Calculated properties

Formula & Case & Theory & Remark & Binding energy (positive if bound) relative to a free NH radical (Fermi level at mid-gap of monolayer WS2) [eV] & Binding energy (positive if bound) relative to a free NH radical (Fermi level at the CBM of monolayer WS2) [eV] \\
\hline
an O vacancy with added NH near the interface of amorphous HfO2 on monolayer WS2 & 1.1 Å into the amorphous HfO2 from interface 1 & HISS & one site in one model; the defect moves or rebonds away from this site; a lower structure may be missing; not checked against measurements & 2.18 & 4.33 \\